Computed values

triclinic CrCuO4 (No. 2); r²SCAN+U+rVV10; rigidity modulus 23 GPa; tensile modulus 58 GPa
orthorhombic CaSrNCl (No. 74); r²SCAN+rVV10; rigidity modulus 43 GPa; tensile modulus 106 GPa
LiYTe2 (R-3m); DFT (r2SCAN); rigidity modulus 21 GPa; tensile modulus 51 GPa
monoclinic Ru2AsP (No. 11); r²SCAN+rVV10; rigidity modulus 96 GPa; tensile modulus 249 GPa